First-principles data

When the reaction Al-N + H2 → Al-H + H-N of one molecule with one Al-N bond in non-crystalline Al3O3N (at one bond of length 2.04 Å chosen for a low saddle-point energy, nearest neighbours 1 O and 3 N for the attacked Al and 4 Al for the leaving N (at 107°, 110° and 112° relative to the bond)) is calculated with rev-vdW-DF2 on r2SCAN+rVV10 geometries (remark: not checked against measurements; a learned potential made the glass; the search is unsure in glasses with a metal), the E(pre-reaction complex) − E(empty glass) − E(free molecule) is 0.73 eV.